First-principles data

compound & symmetry & functional & result \\
\hline
Y-Ir compound Y$_5$Ir$_3$ & P6$_3$/mcm & r2SCAN & N(E$_F$) 0.59 per eV per atom \\
SrMn$_3$(P$_2$O$_7$)$_2$ & P2$_1$/c & r²SCAN+U & magnetization 0.22 T \\
Tl$_2$(IO$_3$)$_3$ & P-1 & r2SCAN & electron effective mass at 12° from the c axis 1.1 m0; conduction-band effective mass at 21° from [110] 1.7 m0; conduction-band effective mass at 9° from [1−10] 2.5 m0 \\
BaGa2O4 & Ama2 & r2SCAN & size of the Ga NMR quadrupolar coupling C$_Q$ 8.18 MHz; max. NQR freq. (Ga) 4.21 MHz \\
SrCu$_3$Si$_2$ (strontium copper silicide) & C2/m & r2SCAN & Cu 3d PDOS per atom integrated over occupied states 9.7; Cu 3d-band center vs. E$_F$ (occupied states) -3.47 eV; Si 3p PDOS per atom integrated over occupied states 3.6; Si 3p-band center vs. E$_F$ (occupied states) -3.05 eV \\
C$_{12}$H$_{12}$Br$_2$Cl$_2$CuN$_2$ & P-1 & r²SCAN+rVV10 shifted to the HSE06 gap & direct absorption edge (α = 1 μm⁻¹) 3.18 eV; calculated absorption onset relative to the band gap 0.30 eV; direct absorption edge (α = 10 μm⁻¹) 3.98 eV; linear absorption coefficient (direct transitions, 589 nm) 0.00 per μm; η$_{max}$ of an ideal 0.5 μm thick solar cell (direct transitions only) 1.7 % \\
Cr-Ni-Au compound CrNi$_6$Au & P4/mmm & r2SCAN & compression modulus 190 GPa \\
K$_2$ZnNiF$_6$ (potassium zinc nickel fluoride) & Fm-3m & r²SCAN+U & density-of-states mass of conduction electrons 4.3 m0; effective DOS N$_c$ (T = 300 K) 2.3e+20 per cm³; energy difference from the first conduction band to the next with the same spin 0.22 eV; hole eff. mass 1.2 m0; hole density-of-states effective mass 2.6 m0; VB effective density of states at 300 K 1.1e+20 per cm³ \\
C$_{15}$H$_{12}$FN$_3$O$_2$ & P-1 & r²SCAN+rVV10 & average QTAIM charge of C 0.36 e; average QTAIM charge of H 0.14 e; average QTAIM charge of O -1.19 e; average QTAIM charge of N -1.32 e; average QTAIM charge of F -0.69 e \\
Hf4PtN2 & Cmcm & r2SCAN & minimum hafnium–nitrogen bond distance d$_{min}$ 2.24 angstrom; minimum hafnium–platinum bond distance d$_{min}$ 2.67 angstrom \\
Sc$_7$V$_9$O$_{24}$ (scandium vanadium oxide) & P1 & r²SCAN+U & VB effective density of states at 300 K 7.9e+20 per cm³; energy separation to the next valence band of the same spin 0.05 eV; energy separation between the spin-up and spin-down valence-band maxima 2.36 eV \\
Ru-Pt-Ga compound Ru$_2$PtGa$_4$ & I4/mmm & r2SCAN & N(E$_F$) with SOC 0.44 per eV per atom \\
johachidolite (CaAlB$_3$O$_7$) & - & r2SCAN & bulk modulus divided by modulus of rigidity 1.53; longitudinal acoustic velocity 10.4 km s⁻¹; transverse speed of sound 6.13 km s⁻¹; Debye-averaged speed of sound 6.79 km s⁻¹; Debye temperature 991 K; κ$_L$,min 3.0 W m-1 K-1 \\
Ce3Ni2Si4 & C2/m & r2SCAN & magnetic moment per atom 0.00 Bohr magnetons per atom \\
Ba-Mg-Au-Zn compound BaMgAu$_4$Zn$_2$ & R-3m & r2SCAN & ρλ product along the least favorable axis 31.9 ×10⁻¹⁶ Ω m² \\
Cs$_2$TlI$_3$ (cesium thallium iodide) & Immm & r²SCAN+rVV10 & energy above hull (E$_{hull}$) 51 meV atom⁻¹; atomization energy per atom 2.77 eV per atom; density ρ 4.59 g/cm3; heat of formation with spin-orbit effects included -1.355 eV per atom \\